Formula & Space group & Case & Functional & Result \\
\hline
Sn4Si3Ge & P3m1 & -1.5% biaxial strain in the (0001) plane & PBEsol & cell volume per atom 26.5 Å³/atom \\
NaAlSiSe4 & I-4 & - & PBEsol & electron effective mass m* 0.63 m₀ \\